{"formula": "Rb2CuRhBr6", "sg": "#87", "xc": "r²SCAN+rVV10", "mean atomic volume [Å³ per atom]": 27.1}
{"formula": "CrTeCl", "sg": "#156", "xc": "r²SCAN+rVV10", "mean atomic volume [Å³ per atom]": 24.7}
{"formula": "YThPt2Ge4", "sg": "#71", "xc": "r²SCAN", "mean atomic volume [Å³ per atom]": 19.6}
{"formula": "K2CaSiO4", "sg": "#82", "xc": "LDA", "mean atomic volume [Å³ per atom]": 15.6}